surface reaction PtF6* → PtF5* + F* on the Si-terminated PtSi(011) surface (axes b < a < c) by harmonic transition-state theory on optB88-vdW//rev-vdW-DF2 (remark: the same calculation in rev-vdW-DF2 missed its lab check on barriers; it probably has a faster way to split; further bonds break past the saddle) -> log10 of the forward rate constant in s⁻¹ (200 °C) 13.0, log10 of the forward rate constant in s⁻¹ (300 °C) 13.0, log10 of the forward rate constant in s⁻¹ (400 °C) 13.0, log10 of the backward rate constant in s⁻¹ (300 °C, per site at unit coverages) -9.4, log10 of the reaction probability per collision from the gas (300 °C) 0.0
aqueous equilibrium [Zn(H2O)6]²⁺ + C10H12N2O8⁴⁻ ⇌ [Zn(C10H12N2O8)]²⁻ + 6 H2O, ligand, in any protonation state: ethylenediaminetetraacetate by PBE0-D3(BJ)/SMD//B3LYP-D4 with 12 explicit outer waters (remark: the same calculation in ωB97M-V/SMD missed its lab check; the method's mean absolute error on like measurements is 2.2 log units) -> log10 of the binding constant at 25 °C 33.9
reaction Ir(acac)3(g) + 3/2 Si2H6(g) → Ir(s) + 3 SiH3OC(CH3)(CHC(CH3)(O))(g), acac: acetylacetonate by r²SCAN+rVV10//rev-vdW-DF2 (remark: this method missed its lab check, putting depositions too far uphill) -> electronic reaction energy -2.01 eV, reaction free energy with each gas at 1 bar (200 °C) -2.60 eV, reaction free energy with each gas at 1 bar (300 °C) -2.72 eV, reaction free energy with each gas at 1 bar (400 °C) -2.84 eV
InGaZnO4 in P2/m, Al on Ga's site next to a vacancy of Zn, Ga and Zn ordered in rows, charge -2, atom: O with 1 Al at 1.76 Å, 1 Ga at 1.83 Å and 1 Zn at 2.14 Å, 1.8 Å from the defect by PBEsol ΔSCF on r²SCAN geometries (remark: such values missed their lab check) -> core-level O 1s binding-energy shift (relative to the same site in the perfect crystal) -1.45 eV, core-level O 1s binding-energy shift (relative to the mean over O's sites in the perfect crystal) -1.19 eV